Computed values

BEEF-vdW gives ordered CoIn0.125Ga0.125Al0.75 (space group Fmmm, No. 69) a near-Fermi-level density of states (DOS, window half-width ≈ 0.4 eV) of 0.554 states/eV per atom.

HSE06 predicts that Ta$_{11}$W intermetallic (space group Cmmm, No. 65) has a near-Fermi-level density of states (DOS, window half-width ≈ 0.4 eV) of 0.986 states/eV per atom.

GFN1-xTB (tight binding) gives Rh substituting for Nb (Rh$_{\mathrm{Nb}}$) in niobium selenide Nb$_{3}$Se$_{4}$ (space group P6$_{3}$/m, No. 176) (doped with 8.33% rhodium) a near-Fermi-level density of states (DOS, window half-width ≈ 0.4 eV) of 0.882 states/eV per atom.

optPBE-vdW gives Cu$_{11}$SbAs$_{4}$Se$_{16}$ (space group P1, No. 1) a near-Fermi-level density of states (DOS, window half-width ≈ 0.4 eV) of 0.463 states/eV per atom.

PBEsol predicts that a neutral Ni vacancy defect (Vac$_{\mathrm{Ni}}$) (8-fold site) in BaNi$_{4}$Ga$_{6}$ intermetallic (space group P-6m2, No. 187) (33-atom simulation cell) has a near-Fermi-level density of states (DOS, window half-width ≈ 0.4 eV) of 0.454 states/eV per atom.

PBEsol predicts that VAsTe (space group Immm, No. 71) has a near-Fermi-level density of states (DOS, window half-width ≈ 0.4 eV) of 0.839 states/eV per atom, a degree of spin polarisation around E$_{F}$ of 32.54 % and a largest on-site spin moment of 0.672 Bohr magnetons.

SOGGA11 gives a neutral Ta-on-Ti antisite defect (Ta$_{\mathrm{Ti}}$) in titanium tantalum silicide TiTaSi (space group P31m, No. 157) (27-atom simulation cell) a near-Fermi-level density of states (DOS, window half-width ≈ 0.4 eV) of 0.815 states/eV per atom.

WC gives the iron zinc tin oxide FeZnSn$_{2}$O$_{6}$ (space group R3, No. 146) a near-Fermi-level density of states (DOS, window half-width ≈ 0.4 eV) of 0.356 states/eV per atom, a degree of spin polarisation around E$_{F}$ of -95.16 % and a largest on-site spin moment of 3.667 Bohr magnetons.